Computed values

## V5CuC2 (vanadium copper carbide) (#71)
PET-MAD-S 1.6 (machine-learned potential) results
remark: without LO-TO splitting
ω_max(Γ): 659 cm^-1

## Sr3HfSnO7 (strontium hafnium tin oxide) (#107)
MACE-MPA-0 (machine-learned potential) results
remark: without LO-TO splitting
ω_max(Γ): 694 cm^-1